First-principles data

## Nb3AlC in Cmcm, neutral Al-on-Nb antisite (15-fold site), 30-atom cell
r2SCAN results
maximum atomic displacement in the host lattice: 0.105 Å

## tetragonal In3Sn in P4/mmm, B_i×, supercell size: 32 atoms
r2SCAN results
maximum atomic displacement in the host lattice: 0.275 Å

## HfFe5 in F-43m, neutral C interstitial, 24-atom cell
r2SCAN results
maximum atomic displacement in the host lattice: 0.383 Å

## monoclinic Ga4P3As in Cc, O_i×, supercell size: 32 atoms
r2SCAN results
maximum atomic displacement in the host lattice: 0.460 Å

## tetragonal Hf5Cu3 in P4/mmm, N_i×, supercell size: 32 atoms
r2SCAN results
maximum atomic displacement in the host lattice: 0.197 Å

## SrCaCu2F8 in I-4, neutral H interstitial, 24-atom cell
r2SCAN results
maximum atomic displacement in the host lattice: 1.553 Å

## FrRb2Ag3Sb2 in R-3m, neutral Ar interstitial, 32-atom cell
r2SCAN results
maximum atomic displacement in the host lattice: 1.178 Å

## tetragonal PtPdAgAl in P4mm, Pt_Al×, supercell size: 32 atoms
r2SCAN results
maximum atomic displacement in the host lattice: 0.136 Å

## CdZn2SeTe2 in C222, neutral Li interstitial, 24-atom cell
r2SCAN results
maximum atomic displacement in the host lattice: 1.315 Å

## orthorhombic Rb4AuBr3 in Cmmm, Rb_i×, supercell size: 32 atoms
r2SCAN results
maximum atomic displacement in the host lattice: 0.545 Å

## orthorhombic Na2SnBr4 in Cmmm, Sn_i×, supercell size: 28 atoms
HSE06 results
maximum atomic displacement in the host lattice: 4.138 Å

## monoclinic In8P5Sb3 in Pm, O_i×, supercell size: 32 atoms
r2SCAN results
maximum atomic displacement in the host lattice: 0.561 Å